Ge4Sn in I-4m2; revTPSS; enthalpy of formation: 0.0 eV atom⁻¹
NiAsSe<sub>3</sub> in No. 12; PBE+D2 (remark: doubtful: it includes the strain energy of another functional's geometry); enthalpy of formation: -0.1 eV atom⁻¹